Simulation summary

| Compound | Symmetry | Theory | Hole eff. mass (c direction) [m_e] | Hole effective mass along a [m_e] | Hole effective mass along the b axis [m_e] |
|---|---|---|---|---|---|
| Li2CuAsO4 | Pmn2_1 | r2SCAN | 4.4 | 11 | 19 |